Computed values

| Compound | Space group | System | Theory | Remark | Result |
|---|---|---|---|---|---|
| SrTiOsO<sub>6</sub> | C2, No. 5 | - | r2SCAN meta-GGA | - | electron effective mass along b 6.2 m_e; electron effective mass along a direction 11° from [100] 6.6 m_e; m<sub>e</sub>* at 11° from the ab-plane normal 24 m_e |
| CaTiS<sub>3</sub> | Pnma, No. 62 | - | r2SCAN+SOC | The undoped crystal's own electrons and holes change the coefficient by 10 μV/K or more up to 10¹⁸ per cm³ at 600 K and up to 10¹⁹ at 900 K, and the second set's often at heavier doping and lower temperature too. Those values, of which some even have their sign reversed, hang on the gap, and on giving electrons and holes the same relaxation time. r2SCAN usually makes a gap too narrow. HSE06 gives these bands a gap of 1.00 eV | intrinsic Seebeck coefficient along the b axis at 900 K -63 μV/K |
| Mn(CO<sub>3</sub>)(O<sub>2</sub>) | P1, No. 1 | - | r2SCAN+U+rVV10 | - | net magnetic moment μ 0.43 μ_B/atom |
| TiMo2Se4S2 | P3m1 | - | r2SCAN+SOC | The undoped crystal's own electrons and holes change the coefficient by 10 μV/K or more up to 10²⁰ per cm³ at 300 K, up to 10²⁰ at 600 K and up to 10²¹ at 900 K, and the second set's often at heavier doping and lower temperature too. Those values, of which some even have their sign reversed, hang on the overlap, and on giving electrons and holes the same relaxation time. r2SCAN can close a real gap. HSE06 gives these bands a gap of 0.05 eV | intrinsic c-axis conductivity per unit relaxation time (σ<sub>c</sub>/τ) at T = 300 K 0.99 ×10¹⁸ per Ω m s; intrinsic c-axis conductivity per unit relaxation time (σ<sub>c</sub>/τ) at T = 600 K 1.6 ×10¹⁸ per Ω m s; intrinsic c-axis conductivity per unit relaxation time (σ<sub>c</sub>/τ) at T = 900 K 3.9 ×10¹⁸ per Ω m s |
| CaY2IrO6 | P21/c | - | r2SCAN meta-GGA | - | magnitude of the Ir spin magnetic moment with spin-orbit coupling 0.06 μ_B |
| V<sub>4</sub>AsPN<sub>2</sub> | P-6m2, No. 187 | - | r2SCAN+SOC | - | magnetic anisotropy energy density -0.23 MJ/m³; anisotropy energy E<sub>ani</sub> -0.033 meV per magnetic atom |
| Ca<sub>6</sub>ON<sub>2</sub>F<sub>3</sub> | C2/m, No. 12 | - | r2SCAN meta-GGA | - | theoretical smallest direct band-gap energy E<sub>g</sub>,dir 1.17 eV |
| rhombohedral LaAlO<sub>3</sub> | - | F-N pair (FO–NO) | HSE06 hybrid DFT | - | binding energy of the complex for p-type limit, E<sub>F</sub> = E<sub>v</sub> (positive means attraction) -0.21 eV; binding energy of the complex for E<sub>F</sub> = E<sub>v</sub> + E<sub>g</sub>/2 (positive means attraction) 0.20 eV; binding energy of the complex for n-type limit, E<sub>F</sub> = E<sub>c</sub> (positive means attraction) 0.20 eV |